Computed values

* B1 W1, (100) surface slab, ≈10-Å-thick layer: DFT-PBEsol electron work function 4.84 eV
* Ga1 Rh1 Zr1(10-10) (space group P-62m, No. 189), 12.5 Å slab: DFT-r2SCAN electron work function 4.01 eV
* In1 Pt5(0 1 0) (space group Cmmm, No. 65), 6.0 Å slab: optB88-vdW electron work function 5.73 eV
* Hf2Ti2Se7Te, neutral Se vacancy (site 7 of 7) in a sheet, 36-atom cell: r2SCAN+SOC (remark: doubtful) electron work function 5.06 eV
* Ca3 Cu1 Rh1(0 0 1) (space group Pmmn, No. 59), 19.4 Å slab: rVV10 electron work function 3.53 eV
* Sb5 Sc6 Te1(0 1 0) (space group C2/m, No. 12), 18.5 Å slab: DFT-PBEsol electron work function 4.10 eV
* Ag2 Al2 Cu1(10-11) (space group R-3m, No. 166), 4.9 Å slab: DFT (LDA) electron work function 4.40 eV
* Hf1 Nb1 S8 Zr2 (space group C2/m, No. 12), atomically thin sheet, 2L: r2SCAN+D3(BJ) electron work function 5.52 eV